DFT results

crystal & space group & system & theory & result \\
\hline
TiVGa$_5$ & Pmc2$_1$ & -1% biaxial strain in the (010) plane & PET-OMAD-S (machine-learned potential) & strain energy per atom 2.237 meV/atom; average of the two in-plane principal stresses (tension taken as positive) -2.359 GPa \\
rutile GeO$_2$ & P4$_2$/mnm & - & DFT (PBE) & conduction-band effective mass 0.21 m_0 \\
PdCd$_3$ & Pm$\bar{3}$m & - & WC & average DOS within approximately ±0.2 eV of the Fermi level 0.305 states/eV per atom \\
Sn$_3$C$_2$Ge & P6$_3$mc & - & optB88-vdW & average DOS within approximately ±0.4 eV of the Fermi level 0.216 states/eV per atom \\